RaTcF6 (space group R-3m) by r2SCAN → mean Bader charge (Ra) 1.83 e, mean Bader charge (Tc) 2.38 e, mean Bader charge (F) -0.70 e
Cs3NaPt2(CN)8·3H2O (space group C2/c) by r2SCAN+rVV10 → mean Bader charge (H) 0.60 e
Rb4V3F10 (space group I4/mmm) by r2SCAN+U → mean Bader charge (Rb) 0.90 e, mean Bader charge (V) 1.61 e, mean Bader charge (F) -0.84 e
BaMgAl (space group Pnma) by r2SCAN → mean Bader charge (Ba) 1.06 e, mean Bader charge (Mg) 1.09 e, mean Bader charge (Al) -2.15 e
Mg3AgIn2 (space group P4/mmm) by r2SCAN → mean Bader charge (Mg) 1.50 e, mean Bader charge (Ag) -1.79 e, mean Bader charge (In) -1.36 e
CuAlP2S6 (space group R3) by r2SCAN+rVV10 → mean Bader charge (Cu) 0.55 e, mean Bader charge (Al) 2.32 e, mean Bader charge (P) 1.19 e, mean Bader charge (S) -0.87 e
K2NiRh3F12 (space group R-3m) by r2SCAN+U → mean Bader charge (K) 0.94 e, mean Bader charge (Ni) 1.52 e, mean Bader charge (Rh) 1.55 e, mean Bader charge (F) -0.67 e
Pd2VTe4 (space group C2/m) by r2SCAN → mean Bader charge (Pd) -0.15 e, mean Bader charge (V) 1.10 e, mean Bader charge (Te) -0.20 e
CsGdMgTe3 (space group Cmcm) by r2SCAN+rVV10 → mean Bader charge (Cs) 0.79 e, mean Bader charge (Gd) 1.77 e, mean Bader charge (Mg) 1.59 e, mean Bader charge (Te) -1.38 e
NaCSO3Cl3·H2O (space group P21/c) by r2SCAN+rVV10 → mean Bader charge (Na) 0.90 e, mean Bader charge (H) 0.62 e, mean Bader charge (C) 0.29 e, mean Bader charge (S) 3.49 e, mean Bader charge (Cl) -0.15 e, mean Bader charge (O) -1.37 e
Pt6Zn3Ga (space group P21/m) by r2SCAN → mean Bader charge (Pt) -0.50 e, mean Bader charge (Zn) 0.68 e, mean Bader charge (Ga) 0.95 e
Pt3CuZn (space group C2/c) by r2SCAN → mean Bader charge (Pt) -0.37 e, mean Bader charge (Cu) 0.39 e, mean Bader charge (Zn) 0.71 e
C8H14N2O2 (space group P-1) by r2SCAN+rVV10 → mean Bader charge (C) 0.36 e, mean Bader charge (H) 0.05 e, mean Bader charge (O) -0.91 e, mean Bader charge (N) -0.89 e
Zr2MoRu5B2 (space group P4/mbm) by r2SCAN → mean Bader charge (Zr) 1.71 e, mean Bader charge (Mo) 0.67 e, mean Bader charge (Ru) -0.67 e, mean Bader charge (B) -0.38 e
HfZrFeSi2 (space group C2/m) by r2SCAN → mean Bader charge (Hf) 1.36 e, mean Bader charge (Zr) 1.50 e, mean Bader charge (Fe) -0.52 e, mean Bader charge (Si) -1.17 e
LiTeO2Br (space group P21/m) by r2SCAN+rVV10 → mean Bader charge (Li) 0.91 e, mean Bader charge (Te) 2.30 e, mean Bader charge (Br) -0.65 e, mean Bader charge (O) -1.28 e
Sc2RhSi2 (space group P4/mbm) by r2SCAN → mean Bader charge (Sc) 1.52 e, mean Bader charge (Rh) -1.33 e, mean Bader charge (Si) -0.85 e
SrNp2N4 (space group Cmcm) by r2SCAN → mean Bader charge (Sr) 1.51 e, mean Bader charge (Np) 2.22 e, mean Bader charge (N) -1.49 e
Rh2IrIn4 (space group R-3m) by r2SCAN → mean Bader charge (Rh) -0.81 e, mean Bader charge (Ir) -0.93 e, mean Bader charge (In) 0.64 e
TiMnIrAl (space group I-4m2) by r2SCAN → mean Bader charge (Ti) 1.39 e, mean Bader charge (Mn) 0.11 e, mean Bader charge (Ir) -3.13 e, mean Bader charge (Al) 1.64 e
ZrTaAs (space group Pnma) by r2SCAN → mean Bader charge (Zr) 1.31 e, mean Bader charge (Ta) 0.33 e, mean Bader charge (As) -1.64 e
Ba8RhAu3 (space group C222) by r2SCAN → mean Bader charge (Ba) 0.84 e, mean Bader charge (Rh) -1.90 e, mean Bader charge (Au) -1.61 e
K10SrSi12 (space group I-43m) by r2SCAN → mean Bader charge (K) 0.74 e, mean Bader charge (Sr) 1.19 e, mean Bader charge (Si) -0.72 e
La3Ni8Sn (space group R3m) by r2SCAN → mean Bader charge (La) 1.17 e, mean Bader charge (Ni) -0.44 e, mean Bader charge (Sn) 0.04 e
Ti3PO2 (space group P-3m1) by r2SCAN → mean Bader charge (Ti) 1.53 e, mean Bader charge (P) -1.53 e, mean Bader charge (O) -1.53 e
La5Ru2Bi (space group I4/mcm) by r2SCAN → mean Bader charge (La) 1.03 e, mean Bader charge (Ru) -1.71 e, mean Bader charge (Bi) -1.70 e
Yb3B5O12 (space group Pmna) by r2SCAN → mean Bader charge (Yb) 2.20 e, mean Bader charge (B) 2.43 e, mean Bader charge (O) -1.56 e
YVO4 (space group P4/nbm) by r2SCAN → mean Bader charge (Y) 2.32 e, mean Bader charge (V) 2.31 e, mean Bader charge (O) -1.16 e
Cu6AuGe2 (space group P-62m) by r2SCAN → mean Bader charge (Cu) 0.13 e, mean Bader charge (Au) -0.56 e, mean Bader charge (Ge) -0.11 e
LaPd4Ag (space group F-43m) by r2SCAN → mean Bader charge (La) 1.62 e, mean Bader charge (Pd) -0.39 e, mean Bader charge (Ag) -0.07 e
Sc3Hf4Zr (space group Pmm2) by r2SCAN → mean Bader charge (Sc) 1.00 e, mean Bader charge (Hf) -0.58 e, mean Bader charge (Zr) -0.67 e
C12H36I4O6S6Zn (space group R-3) by r2SCAN+rVV10 → mean Bader charge (Zn) 1.45 e, mean Bader charge (H) 0.08 e, mean Bader charge (C) -0.22 e, mean Bader charge (O) -1.33 e, mean Bader charge (S) 1.27 e, mean Bader charge (I) -0.37 e